Computed values

formula & space group & system & theory & remark & result \\
\hline
WMo$_2$VS$_8$ & P$\bar{6}$m2 & neutral missing S atom (site 4 of 4), 36-atom cell & r2SCAN+D3(BJ) & - & density of states within about 0.4 eV of the Fermi energy 0.138 states/eV per atom; DOS spin polarization near E$_F$ -10.46 %; M$_{tot}$ per cell 1.113 μ_B; largest atomic spin magnetic moment 0.318 μ_B \\
Ti$_2$TaNbAl$_{10}$Hg$_2$ & Pmm2 & far pair & HSE06 & - & density of states within about 0.4 eV of the Fermi energy 0.377 states/eV per atom \\
V$_3$Mo$_8$ & C2/m & - & PBEsol & without LO-TO splitting & highest-frequency Γ mode without LO–TO splitting 298 1/cm \\
IrCo$_5$Ni & I4mm & (100) slab, 5.1 Å film & HSE06 & doubtful: the cells may differ in a second way, such as a distortion that only some of them made, so their differences needn't come from the stated change & net magnetic moment μ 1.63 μ_B/atom \\
MnAu$_3$ & - & slab model of the (0001) surface, about 9 Å thick, with Cu for the outermost Au & PBEsol & doubtful & density of states within about 0.2 eV of the Fermi energy 0.446 states/eV per atom; DOS spin polarization near E$_F$ -10.06 % \\
Ba$_2$CaTeO$_6$ & - & slab model of the (110) surface, about 12 Å thick, with S for the outermost O & r2SCAN & - & ionisation energy 4.97 eV \\
Heusler HfPd$_2$Sn & Fm$\bar{3}$m & (110) slab, 11.5 Å film & optB88-vdW & - & work function Φ 4.50 eV \\
Zr$_2$NbBi & P4/mmm & - & vdW-DF-cx & doubtful: it includes the strain energy of another functional's geometry & formation energy -0.24 eV per atom \\